formula  case  functional  remark  result
a-Al2O3 (7.2 OH/nm²)  reaction CH3S* + H2 → MeSH + H* at a full inhibitor layer of methanethiol (bound by MeSH + OH* → CH3S* + H2O; 4.5 per nm²), 1.11 nm² cell, gas at 10 Pa  transition-state theory on optB88-vdW//r2SCAN+rVV10  r2SCAN+rVV10 missed its lab check on layers' densities and losses; one patch of a glass that a learned potential made; the slab has a lower form  Arrhenius activation energy of the reaction from the adsorbed state at 250 °C 1.58 eV; log k (base 10, k in s⁻¹) for the surface reaction from the adsorbed state at 250 °C -4.8; log10 of the reverse rate constant in s⁻¹ at 250 °C 3.1; Ea,des of the gaseous product at 250 °C (Arrhenius) 0.60 eV; log10(k_des/s⁻¹) of the gaseous product at 250 °C 9.9; log10 of the fraction of impinging molecules that react at 250 °C -17.3
a-HfO2 and a-SiO2 between two TiN(001) electrodes (+1.7 O/nm²)  Hf atom (bonded to 5 O at 1.97 to 2.27 Å and 1 N at 2.17 Å; 2.2 Å into the amorphous HfO2 from the electrode's outer plane) in a stack  r2SCAN ΔSCF  atoms' shifts narrowly missed their lab check; one small model of the interface; a final state screened by an electron from the metal, up to 1 eV under the poorly screened one; the oxide's binding energies are probably too high  ΔBE (Hf 4f, Fermi-referenced solid minus vacuum-referenced HfF4 gas) -9.01 eV
Ir(111) slab with a p(2×2) array of O adatoms in threefold fcc positions (¼ monolayer)  In atom (in CH3In; bonded to C, and to 3 Ir of the surface) of reacted InMe3 (split into CH3In (on Ir) and 2 × CH3 (on Ir)), coverage 0.98 per nm²  r2SCAN ΔSCF on r2SCAN+rVV10 geometries  its lab check passed, but had no case like this; its calibration, in a metal, may not carry over; other products may be lower  binding energy Eb of the indium 3d5/2 level with respect to the Fermi energy after calibration to one experimental line 444.16 eV
the bcc W(110) / 7 C atoms per nm² / fcc Cu(111) junction  listed from the bottom up, matched at 14:18 surface cells, strained by up to 1.3%, each crystal's close-packed rows turned from the last one's by 6°  DFT-r2SCAN  an idealized interface; a lower structure may exist  mean net atomic charge of interlayer C (Bader analysis) -1.41 e; minimum C–Cu separation 1.99 Å; minimum C–W separation 1.99 Å
the gas-phase dissociative electron attachment e⁻ + Ru(CO)4(CNMe) → Ru(CO)3(CNMe)⁻ + CO  CNMe: methyl isocyanide  B2GP-PLYP-D3(BJ)//ωB97X-D3(BJ)  not checked against measurements  thermochemical threshold Eth(0 K) 0.07 eV
rutile TiO2  (001) film strained 50% of the way to the lattice of WO2, space group I-4  r2SCAN+rVV10  not checked against measurements  average bond length at the Ti sites 1.952 Å; shortest Ti–ligand distance 1.865 Å; effective co-ordination number of titanium 5.5; Δr_max(Ti) from the ideal site 0.16 Å; Δr_max(O) from the ideal site 0.02 Å
holes self-trapped as a peroxide in the +2 charge state in amorphous indium gallium oxide (In:Ga atomic ratio 3:1)  on atoms within a few Å of an O site at the top of the valence band, originally bonded to Ga at 1.82 Å, In at 2.06 Å, In at 2.10 Å, Fermi level at the conduction band minimum, against the perfect film  DFT-HSE06  a learned potential made the glass; not checked against measurements, and a related check on crystals missed; one site in one model  ΔEf (charge +2) 1.93 eV
AlN(0001), with NH2 on three in four of the top Al atoms and NH3 on the rest  reaction N-H* + HfI4 → N-HfI3* + HI, 1.00 nm² cell, gas at 10 Pa  transition-state theory on rev-vdW-DF2//r2SCAN+rVV10  this method missed its lab check on sticking probabilities; the adsorbed by-product has given its proton to another atom; the polar slab has an unscreened field  lg(r_net / s⁻¹) per site, competing pathways excluded, T = 150 °C 4.0; lg(r_net / s⁻¹) per site, competing pathways excluded, T = 250 °C 3.9; lg(r_net / s⁻¹) per site, competing pathways excluded, T = 350 °C 3.8; lg(r_net / s⁻¹) per site, competing pathways excluded, T = 450 °C 3.2